First-principles data

compound & symmetry & case & functional & remark & result \\
\hline
CdZnO2 & Cm & (010) surface, 8.5 Å film & MACE-MPA-0+D3(BJ) (machine-learned potential) & - & γ$_{surf}$ 0.99 J/m2 \\
Sc$_{3}$Ga$_{3}$In$_{2}$N$_{8}$ & Pm & - & SevenNet-l3i5 (machine-learned potential) & - & formation energy from the elements -0.75 eV per atom \\
In$_2$AlGaMg$_2$O$_8$ & Pm, no. 6 & - & DFT (LDA) & doubtful: it includes the strain energy of another functional's geometry & formation energy from the elements -2.42 eV per atom \\
VTi$_{2}$HfO$_{8}$ & Cm & - & DFT-PBE & doubtful & hole conductivity effective mass (directional harmonic mean) 5.605 m₀ \\